First-principles data

ScInCrO6 (scandium indium chromium oxide) (No. 42) / evGW0@PBEsol / lowest photon energy hν with α ≥ 10 μm⁻¹ 4.867 eV / reflectance (589 nm) 13.57 % / refractive index at a wavelength of 589 nm 2.167 / optical extinction coefficient at a wavelength of 589 nm 0.000 / refractive index at a wavelength of 193 nm 2.397 / optical extinction coefficient at a wavelength of 193 nm 0.844
Mg3RuPd2Sn3 intermetallic (No. 189), point defect Bi_Sn, 1 in 9 / TM (remark: doubtful: it includes the strain energy of another functional's geometry) / substitution energy 0.81 eV
Y3Au2Ag3 intermetallic (No. 189), (10-10) surface plane, 19.1 Å film / r2SCAN+SOC / average DOS within approximately ±0.2 eV of the Fermi level 0.615 states/eV per atom
TaCoTe2 (tantalum cobalt telluride) (No. 14), point defect Se_Te (5-fold site), 1 in 16 / vdW-DF3-opt1 (remark: doubtful: it includes the strain energy of another functional's geometry) / substitution energy -0.50 eV
LaCoGe2 (Cmcm), (001) surface, 12.6 Å film / SOGGA / average DOS within approximately ±0.2 eV of the Fermi level 0.823 states/eV per atom
K2PbSn2Se4 (potassium lead tin selenide) (No. 12), (010) surface plane, 4.2 Å film / LDA / theoretical lowest direct bandgap 1.193 eV
V5Mo2 intermetallic, (100)-oriented film, about 9 Å thick ({332} on the underlying cubic axes), with Ta for the outermost V / r²SCAN / theoretical VBM–CBM gap 0.00 eV
Nb2Mn3Si (P63/mmc) / r²SCAN / average DOS within approximately ±0.4 eV of the Fermi level 0.809 states/eV per atom / spin polarization ratio near the Fermi energy 19.06 % / arithmetic mean of the Voigt and Reuss shear moduli 114.7 GPa / Hill-averaged Young's modulus 280.4 GPa / elastic stiffness constant C11 335.5 GPa / elastic stiffness constant C12 79.75 GPa
SrMnSn intermetallic (No. 129), point defect V_Sn^{0}, 24-atom cell / r2SCAN+rVV10 / max. atomic spin moment ms 4.414 Bohr magnetons
NiHfAs2 (nickel hafnium arsenide) (No. 129), (100) surface plane, 7.6 Å film / r2SCAN+rVV10 / electron work function 4.68 eV
ZrPtSe2Te2 (No. 164), point defect H_i^{0}, 24-atom cell / HSE06+D3(BJ) / average DOS within approximately ±0.4 eV of the Fermi level 0.170 states/eV per atom
Cr2TiO4 (C2/c), neutral Ti-on-Cr antisite, 28-atom cell / r²SCAN / theoretical highest occupied to lowest unoccupied eigenvalue gap 0.114 eV
Fe3Ni intermetallic (No. 166) / HSE06 / theoretical VBM–CBM gap 0.00 eV
TiSe2 (titanium selenide) (No. 166), two-dimensional crystal, 3 layers / rVV10 (remark: doubtful) / electron work function 5.47 eV
ZrCoC (zirconium cobalt carbide) (No. 189), point defect V_Co^{0}, 27-atom cell, from the pure elements / BEEF-vdW (remark: doubtful: it includes the strain energy of another functional's geometry) / energy of formation 0.60 eV
CuFeSb (copper iron antimonide) (No. 160), (11-20) surface plane, 6.1 Å film / r²SCAN (remark: doubtful: the cells may differ in a second way, such as a distortion that only some of them made, so their differences needn't come from the stated change) / electron work function 4.69 eV
Sc4Pd2Ag intermetallic (No. 166), (0001) surface plane, 14.8 Å film / r2SCAN+rVV10 / electron work function 2.82 eV
ordered GaSe0.75S0.25 (No. 12), point defect Bi_S, 1 in 4 / rVV10 (remark: doubtful: it relaxed to a cell whose proportions differ from the given one's by over 8%) / theoretical highest occupied to lowest unoccupied eigenvalue gap 0.000 eV
TaRuAu intermetallic (No. 107), point defect Ni_Au, 1 in 9 / PBEsol / substitution energy 0.28 eV
Si (Ia-3), Cd substituting for Si, 1 in 64 / LDA (remark: doubtful: it includes the strain energy of another functional's geometry) / substitution energy 1.06 eV
Co2Ni3Cu2 intermetallic (No. 107), point defect V_Co^{0} (next to 4 Co and 8 Ni), 35-atom cell / r²SCAN / average displacement of first-nearest-neighbor atoms away from the defect site -0.034 Å / max. displacement of host atoms 0.062 Å
ZrS2Br2 (No. 2), two-dimensional crystal, 4 layers / rev-vdW-DF2 / me* 2.77 m_0
CoPtNi3Al3 intermetallic (No. 38) / LDA / average DOS within approximately ±0.4 eV of the Fermi level 0.688 states/eV per atom
dolomite-type BaB2SnO6 / HSEsol / theoretical largest gap near EF 5.596 eV / theoretical highest occupied to lowest unoccupied eigenvalue gap 5.596 eV
La4RhIn (C2/c), Al substituting for In, 1 in 4 / r²SCAN / substitution energy 0.58 eV
delta-Al3Ni2 (No. 164), point defect Hg_Al (11-fold site), 1 in 18 / MS-PBEl / average DOS within approximately ±0.4 eV of the Fermi level 0.307 states/eV per atom
Cs2ZrCl4Br2(110) (No. 12), 12.7 Å film / LDA (remark: doubtful: it includes the strain energy of another functional's geometry) / surface formation energy 0.16 J/m^2
W3VS7Te (P3m1), neutral Te-on-S antisite (site 2 of 7), 36-atom cell, from the pure elements / HSE06+D3(BJ) (remark: doubtful: it includes the strain energy of another functional's geometry) / energy of formation 1.19 eV
α′-Ag3In (Pm-3m), (111) surface, 7.2 Å film / sX-LDA / theoretical VBM–CBM gap 0.00 eV
ordered IrGa0.75Al0.25 (No. 123), point defect Al_Ga^{0} (site 1 of 2), 32-atom cell, from the pure elements / PET-MAD-S 1.6 (machine-learned potential) / energy of formation -1.17 eV
HfTi2N3 (P4/nmm), C substituting for N (next to 6 Ti), 1 in 24 / OFR2 / average DOS within approximately ±0.4 eV of the Fermi level 0.382 states/eV per atom
ordered CdS0.75Se0.25(010) (No. 12), 7.7 Å film / BEEF-vdW (remark: doubtful: it includes the strain energy of another functional's geometry) / surface formation energy 0.54 J/m^2